First-principles data

Q: What does HSEsol give for AlCr$_2$LaO$_6$ [R3] (remark: not the ground state)?
A: The calculated band gap is 3.91 eV.